{"compound": "Pt on Si's site near the interface of pseudomorphic Si0.75Ge0.25 on Si(001)", "system": "1.9 Å into the Si from interface 1, at a site bonded to 4 Si", "method": "r2SCAN meta-GGA", "remark": "one site in one model; one charge is only metastable", "transition level above valence band of Si0.75Ge0.25 (+2/+1) [eV]": -0.22, "transition level above valence band of Si0.75Ge0.25 (+1/0) [eV]": -0.04, "transition level above valence band of Si0.75Ge0.25 (-1/-2) [eV]": 0.73}